Computed values

GaAl2P3 [No. 156], (0001) in-plane biaxial strain of -1.6%
functional: DFT-LDA
out-of-plane strain normal to (0001): 0.880 %

InGa3Se2S2 [No. 156], (0001) in-plane biaxial strain of -0.75%
functional: PBE+D3(BJ)
out-of-plane strain normal to (0001): 0.427 %

GeSiCSn [No. 156], (0001) in-plane biaxial strain of -2%
functional: DFT (PBEsol)
out-of-plane strain normal to (0001): 0.641 %

NbMoS4 [No. 164], (0001) in-plane biaxial strain of +0.8%
functional: r2SCAN+D3(BJ)
out-of-plane strain normal to (0001): -0.262 %

anti-CdCl2-type Cs2O [No. 166], (0001) in-plane biaxial strain of -1.2%
functional: DFT (PBEsol)
out-of-plane strain normal to (0001): 1.417 %

Ti3Pd3GeSi2 [No. 189], (0001) in-plane biaxial strain of -3.6%
functional: DFT (r2SCAN)
out-of-plane strain normal to (0001): 3.828 %

YFe5 [No. 191], (0001) in-plane biaxial strain of -3%
functional: DFT (PBEsol)
out-of-plane strain normal to (0001): 1.957 %

RuCo [No. 156], (0001) in-plane biaxial strain of -1%
functional: DFT (PBEsol)
out-of-plane strain normal to (0001): 0.630 %

WS2 [No. 194], (0001) in-plane biaxial strain of +1.5%
functional: PBE+D3(BJ)
out-of-plane strain normal to (0001): -0.474 %

TaSiC2 [No. 156], (0001) in-plane biaxial strain of +0.5%
functional: DFT (PBE)
out-of-plane strain normal to (0001): -0.278 %

18R-ZnS [R3m], +1% biaxial strain in the (0001) plane
functional: DFT (PBE)
out-of-plane strain normal to (0001): -0.581 %

BaAlSiH [No. 156], (0001) in-plane biaxial strain of -1.6%
functional: DFT (PBEsol)
out-of-plane strain normal to (0001): 1.371 %

TiSnS4 [No. 156], (0001) in-plane biaxial strain of +2%
functional: PBE+D3(BJ)
out-of-plane strain normal to (0001): -1.235 %

NbWMo [No. 156], (0001) in-plane biaxial strain of -1%
functional: DFT (PBEsol)
out-of-plane strain normal to (0001): 1.107 %

TiTaNb2N4 [P3m1], -1.5% biaxial strain in the (0001) plane
functional: DFT (r2SCAN)
out-of-plane strain normal to (0001): 0.707 %

Hg4SeTe3 [No. 160], (0001) in-plane biaxial strain of -1.5%
functional: DFT (PBEsol)
out-of-plane strain normal to (0001): 1.262 %